First-principles data

| formula | symmetry | method | result |
|---|---|---|---|
| Pu2AlSi2 | P4/mbm, No. 127 | r2SCAN | net magnetic moment μ 0.0 Bohr magnetons per atom |
| AgCdInSe3 | C222_1, No. 20 | r2SCAN | formation enthalpy -0.6 eV atom⁻¹ |